rhombohedral K<sub>3</sub>TaTe<sub>3</sub>S in #160 was studied in r2SCAN+rVV10, where its density of states effective mass for electrons equals 2.2 m0, its N<sub>c</sub> at 300 K equals 8.3e+19 per cm³, its energy offset of the second conduction band from the first equals 0.00 eV, its hole eff. mass equals 0.70 m0, its valence-band density-of-states effective mass equals 0.76 m0 and its effective valence band density of states (300 K) equals 1.7e+19 per cm³.

Within HSE06, Cs2OsBr5Cl in I4mm is found to have a calculated energy gap of 1.4 eV.